First-principles data

DFT-HSE06 predicts that a hafnium substitutional on samarium in orthorhombic Sm(SeO₃)Cl (space group Pnma) (remark: 4f levels left out) has a (-/+) level relative to the valence band maximum of 3.95 eV and a (-/+) level's depth below the conduction band minimum of 2.09 eV.

DFT-r2SCAN predicts that a neutral Ba vacancy in BaHfSi3O9 (space group P-6c2) (Ba-rich) has an E_form of 11.53 eV.

RPA+ on HSE06's orbitals predicts that Tiᵢ migration in zinc blende InP (doubly positive, unpaired electrons: 2) has a migration energy for three-dimensional diffusion of 1.15 eV.

r2SCAN with HSE06 band edges gives a lead substitutional on bismuth in alpha-Bi₂Ti₄O₁₁ (remark: further charges may be stable) a (-/+) level relative to the valence band maximum of 0.88 eV and a (-/+) level's depth below the conduction band minimum of 2.72 eV.

DFT-HSE06 predicts that the (101) surface of Cd2SnSiP4 (space group I-4) (ending in half a plane of P over Cd, from the bulk band edges) has an IP of 5.83 eV.

DFT-r2SCAN predicts that vacancy-mediated indium diffusion on the silicon sublattice in diamond-cubic Si (net charge 0, unpaired electrons: 1) has a migration barrier in all three dimensions of 2.35 eV.

DFT-r2SCAN predicts that a single copper impurity atom in hcp Er (remark: it replaces Er) has an enthalpy of dissolution of the solute from its elemental form of 1.18 eV, a ΔH_sol at saturation of 1.78 eV and a volume difference relative to the pure host of -24.0 Å³ per solute atom.

r2SCAN with HSE06 band edges predicts that a holmium substitutional on strontium in aragonite-type SrCO₃ (remark: 4f levels left out) has a (-/+) level relative to the valence band maximum of 4.52 eV and a (-/+) level's depth below the conduction band minimum of 1.93 eV.

DFT-r2SCAN gives the (211) A15 Nb₃Ge surface (outermost layer Nb, subsurface NbGe) a mean of the two principal surface stresses (tension positive) of 1.6 N/m.

r2SCAN with HSE06 band edges gives an arsenic substitutional on silicon in orthorhombic FeSi₂ (site 16g at 0.13 0.23 0.45, in the growth that favours it most) a formation energy E_f of the defect with charge +1 for a Fermi level at the top of the valence band of 0.23 eV.

DFT-HSE06 gives a vacancy on the magnesium sublattice in CaAl2Si2-type BaMg₂As₂ (space group P3̄m1) a (2-/-) level relative to the valence band maximum of 0.54 eV and a (2-/-) level's depth below the conduction band minimum of 1.13 eV.

DFT-r2SCAN gives the (010) orthorhombic La₂Ti₂O₇ surface (space group Cmc2₁) (outermost layer O, subsurface LaO) a mean of the two principal surface stresses (tension positive) of 1.2 N/m.

DFT-r2SCAN predicts that the (111̄) monoclinic K₃CaHP₂O₈ surface (space group C2/m) (outermost layer a half-occupied layer of K, subsurface O) has a filled surface-state level above Ev of 0.23 eV and a mean of the two principal surface stresses (tension positive) of 0.2 N/m.

r2SCAN with HSE06 band edges gives Mg on La's site in La4Bi2O9 (space group P1) (site 1a at 0 0 0) (remark: further charges may be stable) a number of unpaired spins in charge state 0 of 1 and a number of unpaired spins in charge state -1 of 0.00.

DFT-r2SCAN gives a neutral vacancy on the tin sublattice in orthorhombic Sr₃Sn₂O₇ (space group Cmcm) (Sn-rich) a Δμ_tot of 0.0 μB.

DFT-r2SCAN predicts that the (001) surface of CdGeAsP (space group I212121) (ending in half a plane of As over CdGe) has a calculated surface band gap of 0.67 eV.